Within TASK, PdYbAs [No. 189] (at 4 GPa) (remark: 4f levels left out) is found to have a computed energy band gap of 0.00 eV. Within MACE-MPA-0 (machine-learned potential), Nb4Fe2NiPtSn4 [I-4] is found to have a bulk elastic modulus of 176 GPa.